Simulation summary

ordered In0.5Ga0.5Sb [I-42d], (110) facet, t_film = 8.9 Å
functional: r2SCAN
specific surface energy: 0.49 J/m2